D019 WCo3 [P63/mmc], Co 2p core level, reference: CoTe2, in space group 164 / r2SCAN meta-GGA / E_B referred to the Fermi level 778.31 eV / core-level binding energy shift 0.25 eV / initial-state contribution to the core-level shift 0.60 eV / final-state contribution to the CLS -0.35 eV
cubic perovskite SrRuO3, O(1s) photoemission peak, reference: IrO2, in space group 136 / r2SCAN meta-GGA / E_B referred to the Fermi level 529.36 eV / core-level binding energy shift -0.64 eV / initial-state contribution to the core-level shift -0.94 eV / final-state contribution to the CLS 0.29 eV
Ca6In2O [Fm-3m], Ca(2p3/2) photoemission peak / HSE06 hybrid DFT / E_B referred to the Fermi level 345.14 eV
Ti2AlC [R3m], Al(2p) photoemission peak, reference: aluminium, in space group 225 / r2SCAN meta-GGA / E_B referred to the Fermi level 71.90 eV / core-level binding energy shift -0.80 eV / initial-state contribution to the core-level shift -0.90 eV / final-state contribution to the CLS 0.10 eV
B8 AlAs, Al(2p3/2) photoemission peak / HSE06 hybrid DFT / E_B referred to the Fermi level 73.32 eV
HfPtSi [Pnma], Pt(4f) photoemission peak, reference: platinum, in space group 225 / r2SCAN meta-GGA / E_B referred to the Fermi level 72.83 eV / core-level binding energy shift 1.76 eV / initial-state contribution to the core-level shift 0.96 eV / final-state contribution to the CLS 0.80 eV
Ta4C3N [Pm-3m], N(1s) photoemission peak / HSE06 hybrid DFT / E_B referred to the Fermi level 397.76 eV
Zr3As2 [Pnma], As 3d core level, reference: arsenic, in space group 166 / r2SCAN meta-GGA / E_B referred to the Fermi level 40.70 eV / core-level binding energy shift -1.00 eV / initial-state contribution to the core-level shift -1.04 eV / final-state contribution to the CLS 0.05 eV